Computed values

When B-doped layered hexagonal GaN (16.7% of cation sites, layers held flat) (on a wurtzite-phase (0001) template at +3% epitaxial strain, single quasirandom Ga40B8N48 supercell) is calculated with r2SCAN+rVV10, the volume per cation site is 21.78 Å^3, the c-to-a ratio is 1.591 and the mean biaxial stress (tension positive) is 3.9 GPa.
When SrNb4O6 (space group P4/mmm, tetragonal) (crystal structure from r2SCAN) is calculated with r2SCAN with spin–orbit coupling, the average Fermi velocity is 4.95 ×10⁵ m/s.
When the reaction Nb-O + H2O → Nb-OH + H-O of one molecule with one Nb-O bond in Nb2O5 glass (attack at the Nb of one NbO6 unit, 2 Å bond taken as typical, leaving O shared by 2 Nb with a bridging angle of 163°) is calculated with r2SCAN+rVV10 (remark: not checked against measurements; a learned potential made the glass; other bonds change too; the search is unsure in glasses with a metal), the energy of the pre-reaction complex relative to the gas-phase molecule and the bare glass is -0.87 eV.
We ran r2SCAN on an O atom (bonded to 1 In and 2 Ga; to 1 In, 1 Ga and 1 Zn without the defect; 2.66 Å from the defect) at an O vacancy holding two H (charge 0; as two H on metals; the missing O was bonded to 2 In and 2 Zn; nearest metals Zn at 1.9 Å, In at 2.2 Å, Zn at 2.5 Å, In at 2.5 Å and Zn at 3.0 Å) in amorphous phase of In-Ga-Zn-O with 3:1:1 cation stoichiometry (remark: not checked against measurements; a learned potential made the glass; with the core hole its sign may differ) and found that its initial-state chemical shift of the O 1s binding energy from its mean in the defect-free film is 0.06 eV and its initial-state oxygen 1s core-electron binding energy minus that of the same atom without the defect is -0.18 eV.
When a Ga atom (bonded to 3 O and 1 H; to 4 O without the defect; 1.91 Å from the defect) at an O vacancy holding two H (charge +2; as one H on metal and a hydroxyl; the missing O was bonded to 2 Ga and 1 Zn; nearest metals Ga at 1.8 Å, Zn at 1.9 Å, Ga at 2.0 Å, Ga at 3.2 Å and Ga at 3.4 Å) in amorphous phase of In-Ga-Zn-O with 1:1:4 cation stoichiometry is calculated with r2SCAN (remark: such values missed their lab check; a learned potential made the glass), the quadrupole interaction constant C_Q of the ⁷¹Ga nucleus is 39.3 MHz and the EFG asymmetry parameter η is 0.22.
We ran ωB97M-V//ωB97X-D3(BJ) on the vapor-phase elimination of atomic I from RhI4 to give RhI3 (remark: not checked against measurements; a ground state's spin is unsure) and found that its bond dissociation energy (BDE) at 0 K is 1.08 eV.
When one Sn atom on free-standing pristine monolayer 1H-MoSe2 is calculated with HSE06+rVV10 on r2SCAN+rVV10 geometries (remark: not checked against measurements; assumes that the spin changes freely), the barrier to cross the sheet from its landing position is 3.70 eV.
We ran transition-state theory on optB88-vdW//r2SCAN+rVV10 (no better than guessing on published processes) on the initial uptake of MoCl5 with no inhibitor on adsorbate-free Mo(110) against non-crystalline Si3N4 with 4.3 NH2 and 4.3 NH per square nanometre (p_precursor = 10 Pa) (remark: r2SCAN+rVV10 missed its lab check on sticking probabilities; first steps on ideal surfaces, not a film's selectivity; one patch of a glass that a learned potential made; the slab has a lower form; this approach missed its lab check on selectivity; uptake on Mo(110) may be too high; uptake on Si3N4 may be too high) and found that its log10 of the relative uptake rate on Mo(110) versus Si3N4 at 250 °C is 0.0, its log10 of the relative uptake rate on Mo(110) versus Si3N4 at 400 °C is 0.0 and its log10 of the relative uptake rate on Mo(110) versus Si3N4 at 550 °C is 0.4.
When CHF3 adsorbed on bare bixbyite In2O3(111) (coverage 0.56 per nm², intact) is calculated with r2SCAN+rVV10, the surface deformation energy is 0.02 eV, the adsorbate distortion energy is 0.04 eV, the interaction energy of adsorbate and substrate frozen in their adsorbed geometries is -0.69 eV, the dispersion component of the adsorption energy from the nonlocal correlation functional is -0.21 eV, the zero-point energy change upon adsorption (ΔZPE) is 0.02 eV and the highest-frequency harmonic mode of the adsorbate is 3091 1/cm.
We ran rev-vdW-DF2 on CO on Cl-precovered Rh(111) (3.0 Cl/nm²) (surface cell area 1.01 nm²) (remark: this method missed its lab check on clean surfaces) and found that its adsorption energy E_ads (negative = bound) is -2.09 eV and its ΔΔE_ads vs. clean surface (positive = weaker binding) is 0.01 eV.
We ran transition-state theory on RPBE with r2SCAN+rVV10's prefactor on Ru/Au(100) (single adatom) (remark: the same calculation in r2SCAN+rVV10 missed its lab check on barriers; the adatom is metastable, as it's lower once it enters or rearranges the surface; the prefactor is assumed, and may be tenfold off) and found that its exchange rate per path with a surface atom at 25 °C is 8.7e+09 s⁻¹, its exchange rate per path with a surface atom at 100 °C is 3.1e+10 s⁻¹ and its exchange rate per path with a surface atom at 250 °C is 1.3e+11 s⁻¹.
We ran PBEsol at r2SCAN's lattice on Mg on Si's site next to Mg on Si's site in 4H-SiC (space group P63mc) (4H polytype, charge -1, C1 but nearly Cs symmetry, local vibrational mode: the 3rd highest of 3, mostly of atoms other than the defect's Mg, in a phonon gap) (remark: its lab check passed, but had no case like this; the ground state's spin is unsure) and found that its ω_harm is 666 1/cm.
When interstitially dissolved hydrogen at the asymmetric 70° boundary between (10 -6 -4 1) and (8 -6 -2 -9) facing planes in hcp ruthenium (position 58 in the MLIP stability order of 112 sites (most stable = 1), coverage of 0.99 solute atoms per nm²) is calculated with r2SCAN (remark: not checked against measurements; it moved off that site as it relaxed), the solute energy relative to that at its most favourable site in bulk Ru (negative values indicate a segregation tendency) is -0.24 eV.
When an additional barium atom in the amorphous Al2O3 matrix (charge q = +2, EF − E_VBM = Eg/2, mean of the per-cell minimum-energy sites) is calculated with DD-PBE0 on r2SCAN geometries (remark: not checked against measurements; a learned potential made the glass; the glass settled further in some cells), the solution energy relative to an isolated Ba atom is -5.10 eV.
When cation-codoped polar orthorhombic ZrO2 containing Gd (3.12% of cation sites) and Ta (3.12% of cation sites) (fully relaxed Zr30GdTaO64 supercell, one special quasi-random structure) is calculated with r2SCAN+rVV10 (remark: not checked against measurements), the ε∞ (mean) is 5.06.
We ran ωB97M-V//ωB97X-D3(BJ) on the gas-phase dissociation Se(NH2)(NEtMe) → Se(NEtMe) + NH2 (remark: not checked against measurements) and found that its bond dissociation energy (BDE) at 0 K is 2.21 eV.
We ran r2SCAN on an O atom (neighbours Zn at 1.94 Å (which has 3 O), Zn at 2.02 Å (4 O), Zn at 2.16 Å (5 O), In at 2.24 Å (6 O); 2.77 Å from the defect) at interstitial H (charge 0; as H on metal; nearest metals Zn at 1.7 Å, Zn at 1.7 Å, Zn at 2.6 Å, Zn at 2.8 Å and Zn at 3.1 Å) in amorphous phase of In-Ga-Zn-O with 2:1:3 cation stoichiometry (remark: a learned potential made the glass; this form is never the stable one in HSE06) and found that its ¹⁷O Fermi contact term is -14.8 MHz, its principal ¹⁷O HFCC (smallest in magnitude) is 6.2 MHz, its ¹⁷O hyperfine coupling Ayy (intermediate-magnitude principal value) is 6.6 MHz and its largest-magnitude principal value of the ¹⁷O hyperfine tensor is -57.3 MHz.
When the gas-phase dissociation ZrHF3 → ZrHF2 + F is calculated with PBE0-D3(BJ)//ωB97X-D3(BJ) (remark: not checked against measurements), the bond dissociation energy (BDE) at 0 K is 6.70 eV.
When the gas-phase reaction SiMe3(OMe) → SiMe2(OMe) + Me is calculated with CCSD(T)//PBE0-D3(BJ), the bond dissociation enthalpy (BDE) at 298 K is 388.4 kJ/mol.
We ran LC-ωPBE-D3(BJ)/SMD//B3LYP-D4 on the aqueous cleavage of the Si-N bond of Si(NHSiH3)3-NH2 (a cluster model of silicon nitride) by water (helped by acetic acid) (associative pathway, 3 additional explicit waters, etchant concentration 1 mol/L) (remark: this method missed its lab check) and found that its free energy of the pre-reaction complex with respect to the isolated reactants at 25 °C is -10.9 kJ/mol, its first transition-state free energy referenced to the reactants at infinite separation (silicon–oxygen bond formation, 25 °C) is 34.3 kJ/mol, its Gibbs free energy at 25 °C of adduct intermediate Int1 referenced to the infinitely separated reactants is 14.2 kJ/mol, its relative Gibbs energy of the adduct INT2 (25 °C, separated reactants as zero) is 14.4 kJ/mol and its relative Gibbs energy of the post-reaction complex (25 °C, separated reactants as zero) is -60.1 kJ/mol.
When Hf on the Zr sublattice at the 180° domain boundary on (100) in polar orthorhombic Hf0.5Zr0.5O2 (Pca2_1, No. 29) (wall preserving the tetragonal pattern and polar-layer registry, alternating cation layers stacked along c, defect of charge 0 at (0.5, 0, 0.5) in the nonpolar parent cell, one per 51 Å² of wall, oxygen shifting only within its metal tetrahedron as the wall advances) is calculated with HSE06 on r2SCAN+rVV10 geometries (remark: not checked against measurements; the fixed cell favours places midway through a step; depends on the cell's width), the energy barrier for the domain wall to step through the defect in the easier direction is 0.325 eV, the harder-direction activation barrier for a domain-wall step across the defect is 0.325 eV, the overall DW propagation barrier across the defect site (easier direction) is 0.331 eV and the ΔE_barrier for the DW to pass the defect, overall, harder direction is 0.332 eV.
We ran r2SCAN on a Ge-on-Al substitution (GeAl) in aluminum nitride (net magnetization 0 μB (q = +1), 1 μB (q = 0)) (remark: one charge is never the lowest (negative U)) and found that its mass-weighted displacement ΔQ between charge states +1 and 0 is 2.24 amu^½ Å and its ΔR_max between charge states +1 and 0 is 0.20 Å.
We ran HSE06 on r2SCAN geometries on an In atom (bonded to 4 O and 1 H; to 4 O without the defect; 1.98 Å from the defect) at interstitial H (charge -1; as H on metal; nearest metals Zn at 1.9 Å, In at 2.0 Å, In at 2.2 Å, Zn at 3.2 Å and Ga at 3.3 Å) in amorphous In-Ga-Zn oxide (In:Ga:Zn = 5:1:6) (remark: such values missed their lab check, which had only other elements; a learned potential made the glass; usually not the lowest form at this charge) and found that its ¹¹⁵In quadrupole coupling C_Q (eQV_zz/h) is 158 MHz.
We ran r2SCAN on PBEsol geometries on the amorphous phase of Mo80O20 (amorphized by a melt-quench cycle) (remark: a learned potential made the glass) and found that its N(EF) is 0.63 states/(eV atom).
When an isolated pair of neutral Ga and Ta atoms (lowest electronic state found, relative to the separate atoms) is calculated with scalar-relativistic LDA (remark: not checked against measurements; lacks spin-orbit coupling, which matters here), the interaction energy ΔE_int at 1 Å is 164.8 eV, the interaction energy ΔE_int at 1.1 Å is 103.1 eV, the interaction energy ΔE_int at 1.2 Å is 65.08 eV, the interaction energy ΔE_int at 1.3 Å is 41.37 eV, the interaction energy ΔE_int at 1.4 Å is 26.05 eV and the interaction energy ΔE_int at 1.5 Å is 16.17 eV.
When HF + Si(OH)2(NH2)(OSiH3) → SiF(OH)2(NH2) + SiH3(OH) (in water) (1 mol dm⁻³ in pure water, undissociated forms, no explicit solvent) is calculated with DLPNO-CCSD(T)/CBS//B3LYP-D4 plus ωB97M-V/SMD solvation (remark: checked against only a few measurements; the continuum hydrates HF too weakly), the ΔG_rxn at 25 °C is -31.0 kJ/mol.
We ran harmonic transition-state theory on optB88-vdW//rev-vdW-DF2 on the reaction AlHI2* → AlHI* + I* on Al-terminated Al3Ti(110) (remark: the same calculation in rev-vdW-DF2 missed its lab check on barriers) and found that its log₁₀ of the forward rate constant kf (s⁻¹) at 200 °C is 9.9, its log₁₀ of the forward rate constant kf (s⁻¹) at 300 °C is 10.3, its log₁₀ of the forward rate constant kf (s⁻¹) at 400 °C is 10.6, its log₁₀(k_−1/s⁻¹), reverse step, per site with θ = 1 for each reacting adsorbate, T = 300 °C is 12.2 and its log10 of the reactive sticking coefficient at 300 °C is 0.0.
We ran r2SCAN with HSE06 band edges on an Ag interstitial (Ag_i) in monoclinic zirconia (space group P21/c, monoclinic) (growth conditions chosen to minimise the dopant's formation energy, Ag chemical potential 0 eV referenced to the element) (remark: a lower state may be missing; not checked against measurements) and found that its formation energy in the +2 charge state with the Fermi level at the valence band maximum is -0.41 eV, its formation energy in the +1 charge state with the Fermi level at the valence band maximum is 1.28 eV, its formation energy in the 0 charge state with the Fermi level at the valence band maximum is 5.85 eV, its formation energy in the -1 charge state with the Fermi level at the valence band maximum is 10.22 eV and its defect formation energy at mid-gap is 3.88 eV.
When gaseous CoI2 is calculated with PBE0-D3(BJ) (remark: spin-orbit coupling is treated only roughly), the Co-I internuclear separation (center-ligand) is 2.408 Å, the intrinsic atomic orbital charge on the central Co is 0.98 e and the Bader charge of the central Co atom is 0.85 e.
We ran DD-PBE0 on HSE06 geometries on a P-on-Si substitution (PSi) in hafnium silicate (space group I41/amd, tetragonal) (charge 0, spin 1/2, about C2 symmetry, nucleus: P with 4 O at 1.60 to 1.68 Å, part of the defect and with the most spin) (remark: this charge is never the stable one) and found that its Voronoi spin population of the atom is 0.481 electrons.
When a reconstruction of the clean β-phase Si3N4 (0001) face, with 4.0 N removed per nm² and 3 F put in place of each (1.50 nm² surface cell) is calculated with HSE06//r2SCAN+rVV10 (remark: a rebuilt layer, which a real surface needn't reach), the highest occupied state of the slab's upper half relative to the vacuum level is -8.44 eV and the lowest unoccupied state in the upper half of the slab, referenced to the vacuum level is -1.93 eV.
When atomic H adsorbed on bare θ-TaN(0001), ending in Ta (coverage of 1.12 nm⁻²) is calculated with rev-vdW-DF2 (remark: the surface is metastable, as it has a lower form), the shortest interfacial H-Ta bond, adsorbate H to substrate Ta is 2.00 Å.